DFT results

ωB97M-V/SMD//B3LYP-D4 with no outer waters predicts that the aqueous-phase ligand substitution [Hg(H2O)6]²⁺ + Br⁻ → [HgBr(H2O)4]⁺ + 2 H2O (remark: this method missed its lab check; the method's mean absolute error on like measurements is 9.3 log units) has a log K for binding at 25 °C of 18.2 and a standard reaction Gibbs energy at 25 °C of -103.9 kJ/mol. HSE06 gives oxygen-site carbon paired with indium-site titanium in bixbyite diindium trioxide (charge state +2, total spin 1/2, In site with CN = 6 (avg. In–O 2.19 Å), point group ≈ C1) a net unpaired spin on all carbon atoms combined of 0.57 electrons, a net unpaired spin on all indium atoms combined of 0.10 electrons, a net unpaired spin on all oxygen atoms combined of 0.32 electrons and a net unpaired spin on all titanium atoms combined of 0.01 electrons. HSE06 gives magnesium-site osmium in MgO (magnesium monoxide) (charge +1, spin 1/2, about D4h symmetry, nucleus: Os with 6 O at 2.07 to 2.14 Å, part of the defect and with the most spin) (remark: transition-metal guests' couplings missed their lab check; the orbital term is left out, and may be large; the isotropic part lacks core polarization; in a test radical the isotropic part was over 25% off the all-electron value) a dipolar hyperfine coupling constant T of ¹⁸⁹Os (A∥ = A_iso + 2T) of -86.0 MHz. PBEsol predicts that Ge at the (11-22)[1-100] symmetric tilt grain boundary in hcp Ru (one solute atom per 0.95 nm²) (remark: only its sign in r2SCAN was checked against measurements) has a Rice-Wang change in cleavage work per impurity atom (negative when embrittling), impurity at its minimum-energy site on either cleaved surface of -1.87 eV. spin-polarized r2SCAN+rVV10 on geometries relaxed without spin gives a Pd(001) top electrode / P4mm PbTiO3(001) / SrO-terminated SrRuO3(001) bottom electrode stack under short-circuit conditions (17 cation planes thick, ending in TiO2, cubic perovskite SrRuO3 and fcc Pd strained to fit the film, abrupt single-domain model) (remark: not checked against measurements) an excess energy of the P↑ state over the P↓ state of 0.32 J/m^2. HSE06-D3(BJ)//r2SCAN+rVV10 predicts that the reaction OH* + EtOH → OEt* + H2O (surface group's replacement) on hydroxylated wz-ZnO(0001) with 5.6 bridging OH per nm² (surface cell area 1.08 nm²) (remark: not checked against measurements; a barrierless path may exist; a higher saddle may lie on the way; a lower path may exist; the polar slab has an unscreened field; the product isn't quite the equation's; the saddle covers only a later part of the step; the saddle covers only part of the step) has a reverse barrier from the adsorbed products of 0.03 eV. HSE06 ΔSCF on r2SCAN geometries gives aluminum-site beryllium paired with a nitrogen vacancy in AlN (aluminium nitride) (charge 0, atom: Al with 3 N at 1.89 to 1.90 Å, 1.9 Å from the defect) (remark: such values missed their lab check, which had only other elements) an EB(Al 2p) − EB(Al 2p, perfect crystal) of 0.10 eV. r2SCAN ΔSCF on r2SCAN+rVV10 geometries gives a C atom (bonded to 3 H and O; one of 4 alike) of intact adsorbed Ti(OMe)4 on bare (010) surface of NiSi (space group Pnma, b < a and b < c) (θ = 0.89 nm⁻²) (remark: not checked against measurements; the thin slab distorts; the surface is metastable, as it has a lower form; partly dissociated, with a bond stretched by over 18%) a core-level C 1s binding-energy shift (relative to C bonded to 3 H and O in gaseous Ti(OMe)4, after adding the adsorbate-free surface's work function) of -0.39 eV, an initial-state part of the C 1s shift (relative to C bonded to 3 H and O in gaseous Ti(OMe)4, after adding the adsorbate-free surface's work function) of 1.68 eV and a final-state (screening) part of the C 1s shift (relative to C bonded to 3 H and O in gaseous Ti(OMe)4, after adding the adsorbate-free surface's work function) of -2.07 eV.